{"formula": "alpha-Al₂O₃", "sg": "R3̄c", "case": "Zr_Al–C_Al, charge +2, atom: Zr with 6 O at 2.03 to 2.07 Å, part of the defect", "xc": "HSE06 ΔSCF on r2SCAN geometries", "remark": "such values missed their lab check, which had only other elements", "Zr 3d BE shift referenced to the zirconium-on-aluminum defect with charge +1 [eV]": -0.42}
{"formula": "m-ZrO₂", "case": "Hᵢ–La_Zr, charge -2, atom: Zr with 7 O at 1.99 to 2.33 Å and 1 H at 2.10 Å, 2.1 Å from the defect", "xc": "r2SCAN ΔSCF", "remark": "such values missed their lab check, which had only other elements", "Zr 3d core-level shift relative to the perfect crystal [eV]": -0.69, "initial-state contribution to the Zr 3d core-level shift relative to the perfect crystal [eV]": -0.54, "final-state term of the Zr 3d CLS (referenced to the defect-free bulk) [eV]": -0.15}